{"compound": "Ca3P2", "space_group": "R-3c", "method": "diffusion Monte Carlo on cohesion (with LDA's fixed nodes, against r2SCAN)", "DMC correction to the cohesive energy [eV per atom]": -0.21}
{"compound": "Ta4MnFe", "space_group": "P4/mmm", "method": "r2SCAN meta-GGA", "magnetic moment [μB/atom]": 0.12}
{"compound": "AuAlWO6", "space_group": "P222", "method": "r2SCAN meta-GGA", "E_form [eV per atom]": -1.92}
{"compound": "Zr2S5", "space_group": "R-3m", "method": "r2SCAN+rVV10", "mean atomic volume [Å³ per atom]": 23.7}
{"compound": "PbF4", "space_group": "I4/mmm", "method": "r2SCAN meta-GGA", "remark": "the crystal is unstable", "F2 release energy [eV per molecule]": 1.89}
{"compound": "Cu3Mg4Fe3Sb2O15", "space_group": "P-62m", "method": "r2SCAN+U, by a search for non-collinear orders", "net moment μ_net with unconstrained spin directions [μB per formula unit]": 0.00}
{"compound": "BaZrN2", "space_group": "P4/nmm", "method": "diffusion Monte Carlo on cohesion (with LDA's fixed nodes, against r2SCAN)", "DMC correction to the cohesive energy [eV per atom]": 0.09}
{"compound": "RaSnWO6", "space_group": "Cmcm", "method": "r2SCAN meta-GGA", "E_form [eV per atom]": -2.39}
{"compound": "BaNi2Al", "space_group": "Cmme", "system": "spin polarisation off", "method": "r2SCAN meta-GGA", "E_form [eV per atom]": -0.34}
{"compound": "chalcopyrite CdGeAs2", "measured": "shear modulus = 28 GPa, Young's modulus = 76.2 GPa", "method": "r2SCAN+rVV10", "elastic shear modulus [GPa]": 31, "elastic modulus (E) [GPa]": 80}
{"compound": "Ba2CoN", "space_group": "I4/mcm", "method": "r2SCAN meta-GGA", "magnetic moment [μB/atom]": 0.00}
{"compound": "MnCl2", "space_group": "Pnnm", "method": "r2SCAN+rVV10", "max. atomic moment [Bohr magnetons]": 4.40, "magnetization [T]": 0.00, "E(lowest non-FM order) − E(FM) [meV per magnetic atom]": -56.9}